Calculated properties

bare NiAl (110) substrate, W atom (bonded to O and 4 Cl, and to Ni of the surface) of intact adsorbed WOCl4, at a coverage of 1.08/nm² / r2SCAN on r2SCAN+rVV10 geometries (remark: partly dissociated, with a bond stretched by over 18%) / initial-state Bader charge of W (no core hole) 1.99 e / final-state Bader charge of W, including the core-hole charge 1.55 e / Bader electrons gained by the adsorbate upon core-hole creation (overestimates the charge transfer) 1.17
bare W(110) slab, surface W atom (bonded to 10 W, and to Si of the adsorbate; level with the adsorbate-free surface's top heavy atom; one of 2 alike) beside the adsorbed product of the step SiH2* → SiH* + H* (earlier: SiH4 dissociates at its bond to H, then the fragment gives H to the face), at a coverage of 0.88/nm² / r2SCAN on r2SCAN+rVV10 geometries (remark: the product may have lower forms) / initial-state Bader charge of W (no core hole) -0.03 e / final-state Bader charge of W, including the core-hole charge -0.69 e / full span of initial-state W 4f7/2 XPS shifts within the set of like atoms (highest − lowest) 0.28 eV
monoclinic HfO2(010) sandwiched between W(110) electrodes with 5.6 additional O atoms/nm², W atom (bonded to 1 H at 1.90 Å, 1 O at 2.30 Å and 7 W at 2.63 to 3.12 Å; bonded to the added H; in the electrode's outer plane) at interstitial H (1.3 Å outside the electrode's outer plane) in a stack / r2SCAN meta-GGA (remark: one small model of the interface) / ground-state atoms-in-molecules (AIM) charge on W 0.34 e